Formula	Space group	Case	Functional	Result
Y6PSe3S2(010) surface	C2/m, no. 12	11.8 Å thin film	r²SCAN	work function 2.5 eV
Hf6VZn5	Cmmm	(010) surface, 6.9 Å film	r²SCAN	magnetic moment 0.2 μB per atom